Simulation summary

Calculations on IrPtGe<sub>2</sub>Si<sub>2</sub> (R-3m, no. 166) (+2.4% biaxial strain in the (0001) plane) with TM yield a density of states within about 0.2 eV of the Fermi level of 0.243 states/eV per atom.

With GAM, we obtain for Hf4Co2NiIr (Pmm2) a density of states within about 0.4 eV of the Fermi level of 0.751 states/eV per atom.